Computed values

| crystal | symmetry | system | functional | remark | result | lab value |
|---|---|---|---|---|---|---|
| zirconium cobalt silicide Zr2CoSi2 | C2/m | - | MACE-MPA-0 (machine-learned potential) | - | volume 15.9 Å3/atom | - |
| CdZn3S3Se | P3m1 | neutral Zn vacancy (next to 1 S and 3 Se), 32-atom cell | DFT-PBEsol | - | computed widest DOS gap near the Fermi level EF 1.347 eV; computed HOMO-LUMO energy gap ΔEHL 0.000 eV | - |
| AgBS2(001) | C2/c | 11.6 Å film | DFT (LDA) | doubtful: it includes the strain energy of another functional's geometry | E_surf 0.52 J m-2 | - |
| intermetallic Mg5RhCu4 | P4/mmm | Ag-on-Mg substitution (Ag_{Mg}) (site 2 of 3), 1 in 20 | DFT-r2SCAN | - | electronic density of states near the Fermi level (within about 0.4 eV) 0.291 states/eV per atom | - |
| As2Ga5InP4 | Pm | neutral Ga vacancy (V_{Ga}) (site 1 of 5), 24-atom cell | AM05 | - | computed widest DOS gap near the Fermi level EF 0.718 eV; computed HOMO-LUMO energy gap ΔEHL 0.000 eV | - |
| titanium tantalum silicide Ti2TaSi6 | C222 | - | DFT-PBEsol | without LO-TO splitting | highest optical phonon frequency at Γ 408 1/cm | - |
| CuZn2GaTe4 | I-42m | - | DFT-r2SCAN | - | cell parameter a 6.073 Å; c 12.12 Å | - |
| In3SSe2 | P3m1 | neutral In vacancy (V_{In}) (site 1 of 6), 36-atom cell, from the pure elements | PET-OMat-S+D3(BJ) (machine-learned potential) | - | formation energy 2.72 eV | - |
| hafnium zirconium vanadium nitride Hf2ZrVN4 | R3m | (11-20) surface, 4.7 Å film | DFT-r2SCAN | - | electronic density of states near the Fermi level (within about 0.2 eV) 0.386 states/eV per atom | - |
| TiWN | I41md | (110) surface, 4.5 Å film | rev-vdW-DF2 | doubtful: it includes the strain energy of another functional's geometry | E_surf 3.21 J m-2 | - |
| intermetallic Ru2IrCuAl4 | P4/mmm | neutral Ir-on-Ru antisite defect (Ir_{Ru}) (site 1 of 2), 32-atom cell, from the pure elements | DFT-PBEsol | - | formation energy -0.73 eV | - |
| iron aluminum gallium boride Fe6AlGaB | P-6 | - | DFT-r2SCAN | - | electronic density of states near the Fermi level (within about 0.4 eV) 0.498 states/eV per atom; spin polarization around the Fermi energy -56.35 %; maximum atom-resolved spin moment 2.672 μ_B; formation energy referenced to the P-62m phases of Fe6Al2B and Fe6Ga2B 1.240 meV/atom | - |
| ditantalum pentoxide (Ta2O5) | Cmmm | Bi-on-Ta substitution (Bi_{Ta}), 25% Bi | SG4 | - | computed widest DOS gap near the Fermi level EF 0.905 eV; computed HOMO-LUMO energy gap ΔEHL 0.905 eV | undoped Ta2O5 (phase not stated): band gap 3.9 eV |
| PbB2O3F2 | P31m | - | r²SCAN50 | - | computed widest DOS gap near the Fermi level EF 9.913 eV; computed HOMO-LUMO energy gap ΔEHL 9.913 eV | - |
| palladium fluoride Pd2F5 | P-1 | S-on-F substitution (S_{F}) (site 2 of 3), 1 in 20 | DFT-r2SCAN | doubtful: it includes the strain energy of another functional's geometry | energy of substitution 2.06 eV | - |
| ZnGeO3 | Pnma | In substituting for Ge, 1 in 8 | mBEEF | doubtful: it includes the strain energy of another functional's geometry | energy of substitution 2.37 eV | - |